DFT results

cubic VSrO3 [Pm-3m] (u: 3.3, j: 0.41, wavelength: 1064) was studied in PBEsol+DMFT, where its free electrons' plasma energy by DMFT equals 3.38 eV, its plasma edge by DMFT equals 1.33 eV, its ε1 at 1064 nm by DMFT equals -2 and its ε2 at 1064 nm by DMFT equals 1.6.